| compound | symmetry | functional | E_f [eV/atom] |
|---|---|---|---|
| MgZn2S2Se | I4mm | PET-OMAD-S (machine-learned potential) | -0.81 |
| Nb3Cr | C2/m | r2SCAN-L | 0.09 |